First-principles data

evGW@r²SCAN predicts that stannite Cu2HgSiTe4 (at a pressure of 1 GPa) has a computed minimum direct band gap of 0.625 eV.
MS2 predicts that CsYbS2 [P63/mmc] (remark: 4f levels left out) has a computed minimum direct band gap of 3.194 eV.